| Compound | Symmetry | Case | Method | Remark | E − E(R3m order, 40% unlike pairs) [meV atom⁻¹] |
|---|---|---|---|---|---|
| NaBiS2 | Cm, No. 8 | - | r2SCAN | - | 74.35 |
| ordered Mg0.25Hg0.5Zn0.25Te | R3m, No. 160 | R3m atomic arrangement with 20% mixed pairs | PET-MAD-S 1.6+D3(BJ) (machine-learned potential) | - | 2.477 |
| ordered GeSe0.5Te0.5 | Cm, No. 8 | - | HSE06 | doubtful: it includes the strain energy of another functional's geometry | 15.65 |